compound; space group; case; functional; remark; result
orthorhombic ordered Sn0.25Ge0.25Si0.5O2; Imm2; biaxially strained by -1.2% in the (100) plane; PBEsol; -; "E(ε) − E(0) 5.781 meV atom⁻¹; average in-plane stress (σxx + σyy)/2 (tensile > 0) -8.086 GPa"
monoclinic ordered Al2.5In0.5GaNAs3; Pm; -; PBE+D4; doubtful: it includes the strain energy of another functional's geometry; ΔHf -0.38 eV/atom
monoclinic PtMgSe2; C2/m; -; PET-MAD-S 1.6 (machine-learned potential); -; V/N 21.0 Å³ per atom
tetragonal ordered Al0.5Ga0.5P; P-4m2; -; rSCAN; -; V/N 20.5 Å³ per atom
monoclinic BaPI; Cc; -; SevenNet-l3i5 (machine-learned potential); -; softest optical mode frequency at q = 0 (negative if unstable) 30.81 1/cm
tetragonal ordered Ba0.5Ca0.5WO4; I-4; at 5 gigapascals; PBEsol; -; V/N 13.8 Å³ per atom
hexagonal ordered Si0.5Ge0.5; P6_3mc; biaxially strained by -3% in the (11-20) plane; HSE06; doubtful: the step to a band edge, which was taken from another method's bands, may not hold here; theoretical direct gap Eg,dir 0.692 eV
monoclinic WMo2N3; C2/m; C2/m chemical order, 33% hetero-pairs; r²SCAN; -; V/N 10.0 Å³ per atom